DFT results

1. (21-31) twin in hexagonal close-packed hafnium: r²SCAN (remark: this method missed its lab check; may depend on the cell's size; the boundary is a wide layer) excess energy of the grain boundary per unit area 0.892 J m⁻², excess volume per unit area 0.07 Å
2. asymmetric 48.2° grain boundary (5 -7 1)/(-1 -1 1) (Σ15) in fluorite PtAl2: r²SCAN (remark: not checked against measurements) excess energy of the grain boundary per unit area 0.84 J m⁻²
3. the (411) twin boundary in β-Sn: r²SCAN (remark: this method missed its lab check; r2SCAN puts another bulk phase lower; sensitive to the k-points) excess energy of the grain boundary per unit area 0.211 J m⁻², excess volume per unit area 0.12 Å
4. the asymmetric 22.6° grain boundary (13 -11 3)/(7 13 -9) (Σ13) in CsCl-type NiAl: r²SCAN (remark: not checked against measurements) excess energy of the grain boundary per unit area 1.31 J m⁻²
5. Σ13 (431)[-111] STGB of CsCl-type IrAl: PBEsol (remark: not checked against measurements) excess energy of the grain boundary per unit area 1.323 J m⁻²
6. Σ43 (335)[1-10] symmetric tilt grain boundary in fluorite NiSi2: RPBE (remark: not checked against measurements) excess energy of the grain boundary per unit area 0.762 J m⁻²
7. Σ3 (110)/(114)[1-10] asymmetric tilt GB in B1-TiC: RPBE (remark: not checked against measurements; may depend on the cell's size) excess energy of the grain boundary per unit area 1.586 J m⁻²
8. Σ65 (970)[001] symmetric tilt grain boundary in bcc Ta: r²SCAN (remark: this method missed its lab check) excess energy of the grain boundary per unit area 0.947 J m⁻², excess volume per unit area 0.13 Å
9. asymmetric 81° grain boundary (4 -1 -3)/(2 -1 -15) in D023 Al3Zr: RPBE (remark: not checked against measurements) excess energy of the grain boundary per unit area 1.09 J m⁻²
10. Σ3 (110) twist grain boundary in bcc Mo: r²SCAN (remark: this method missed its lab check) excess energy of the grain boundary per unit area 0.673 J m⁻², excess volume per unit area 0.07 Å
11. (11-29)[1-100] symmetric tilt grain boundary in hcp Ru: PBEsol (remark: the same calculation in r2SCAN missed its lab check) excess energy of the grain boundary per unit area 2.294 J m⁻²
12. Σ93 (825)[11-2] symmetric tilt grain boundary in fcc Cu: PBEsol (remark: the same calculation in r2SCAN missed its lab check) excess energy of the grain boundary per unit area 0.940 J m⁻²
13. Σ17 [1-10] symmetric tilt grain boundary on the (223) plane of rocksalt HfN: RPBE (remark: not checked against measurements; a lower structure may exist; may depend on the cell's size) excess energy of the grain boundary per unit area 1.440 J m⁻²
14. the Σ51 (551)[1-10] symmetric tilt grain boundary in rock-salt ZrN: r²SCAN (remark: not checked against measurements) excess energy of the grain boundary per unit area 1.969 J m⁻², excess volume per unit area 0.42 Å
15. Σ15 (5-12)[11-2] symmetric tilt grain boundary in bcc Nb: RPBE (remark: the same calculation in r2SCAN missed its lab check) excess energy of the grain boundary per unit area 1.192 J m⁻²
16. [1-10](1 1 10) symmetric tilt grain boundary in C11b-type MoSi2: PBEsol (remark: not checked against measurements) excess energy of the grain boundary per unit area 2.220 J m⁻²